When solid osmium 2,4-pentanedionate (Os(C5H7O2)3) (ordered P21/c representation of a disordered molecular crystal, 4-formula-unit primitive cell, hypothetically packed as in the analogous Ru compound) is calculated with rev-vdW-DF2, the mean Os–O bond distance is 2.013 Å, the smallest intermolecular O–H separation is 2.29 Å, the smallest intermolecular C–H separation is 2.76 Å, the smallest intermolecular H–H separation is 2.22 Å and the smallest intermolecular Os–C separation is 4.34 Å.